Computed values

Within r2SCAN, WIrO6 in P21/c is found to have an electrons per atom (filled shells, Ir 5d) of 6.0, a band centre from the Fermi level (filled shells, Ir 5d) of -5.57 eV, an electrons per atom (filled shells, W 5d) of 3.1, a band centre from the Fermi level (filled shells, W 5d) of -5.21 eV, an electrons per atom (filled shells, O 2p) of 4.8 and a band centre from the Fermi level (filled shells, O 2p) of -3.78 eV.
Within HSE06, NiCo2Ti3P6O24 in R3 is found to have a calculated band gap of 3.59 eV.
VTi4O8 in P1 was studied in r2SCAN+U, where its elastic constant (C45) equals 0.3 GPa, its elastic constant (C46) equals 16.5 GPa and its elastic constant (C56) equals -8.4 GPa.
Within r2SCAN, AlIrMnCr in F-43m is found to have a sizes of spin moments (with spin-orbit coupling, Cr) of 2.80 μB, a sizes of spin moments (with spin-orbit coupling, Mn) of 3.67 μB, a sizes of spin moments (with spin-orbit coupling, Ir) of 0.25 μB and a net spin moment (with spin-orbit coupling) of 1.00 μB per formula unit.
PdCaSr3 in C2/m was studied in r2SCAN, where its unscreened plasma energy of free electrons equals 2.24 eV, its least unscreened plasma energy over polarisations equals 1.91 eV, its lowest plasmon equals 4.92 eV, its width of clear window above plasmon equals 0.00 eV, its plasmonic quality −ε1/ε2 at 633 nm equals 1.4 and its sunlight absorbed by an opaque piece equals 34 %.
InY3N in Pm-3m was studied in r2SCAN, where its volume equals 22.2 Å³/atom.
MnV3Ta2 in R-3m was studied in r2SCAN, where its interband ε2 (3 eV) equals 20 and its interband ε2 (5 eV) equals 14.
Within r2SCAN, ScPd6Pb in P4/mmm is found to have a resistivity times mean free path along worst axis of 23.0 ×10⁻¹⁶ Ω m².
FrGdSe4 in P4/nbm was studied in r2SCAN+rVV10, where its mean Bader basin volume (Fr) equals 42.8 Å³, its mean Bader basin volume (Gd) equals 17.1 Å³ and its mean Bader basin volume (Se) equals 29.9 Å³.
SiH4Se in Amm2 was studied in r2SCAN+rVV10, where its electrons per atom (filled shells, Si 3p) equals 2.3, its electrons per atom (filled shells, H 1s) equals 1.0, its band centre from the valence band top (filled shells, H 1s) equals -4.54 eV, its electrons per atom (filled shells, Se 4p) equals 4.5 and its band centre from the valence band top (filled shells, Se 4p) equals -1.96 eV.
Within r2SCAN, SnAuNb4C2 in P-6m2 is found to have a states at the Fermi level of 0.46 per eV per atom.
TlV3O12Se2 in P63 was studied in HSE06, where its calculated band gap equals 3.99 eV.
ZrAg2Rb2Se4 in C222 was studied in r2SCAN+rVV10, where its nearest neighbours (Zr–Se) equals 2.55 Å, its nearest neighbours (Ag–Se) equals 2.67 Å and its nearest neighbours (Rb–Se) equals 3.58 Å.
GaCrY2C in P4/mmm was studied in r2SCAN, where its electrons per atom (filled shells, Y 4d) equals 2.0, its band centre from the Fermi level (filled shells, Y 4d) equals -2.50 eV, its electrons per atom (filled shells, Cr 3d) equals 4.8, its band centre from the Fermi level (filled shells, Cr 3d) equals -2.46 eV, its electrons per atom (filled shells, Ga 4s) equals 1.2 and its band centre from the Fermi level (filled shells, Ga 4s) equals -6.34 eV.
Within r2SCAN+rVV10, K3SbTe3 in P213 is found to have an electrons per atom (filled shells, K 3p) of 6.0, a band centre from the valence band top (filled shells, K 3p) of -13.46 eV, an electrons per atom (filled shells, Sb 5s) of 1.8, a band centre from the valence band top (filled shells, Sb 5s) of -8.63 eV, an electrons per atom (filled shells, Sb 5p) of 2.9 and an electrons per atom (filled shells, Te 5s) of 1.8.
Within r2SCAN, Na11K in P6/mmm is found to have a formation energy of 0.01 eV/atom.